Calculated properties

* Si2CN4 [Aea2], Mg on C's site: r²SCAN (remark: this charge state isn't settled) shortest Mg–N separation, defect charge -1 1.92 Å, distance of the Mg atom from the lattice site, charge -1 1.57 Å, shortest Mg–N separation, defect charge -2 1.95 Å, distance of the Mg atom from the lattice site, charge -2 1.23 Å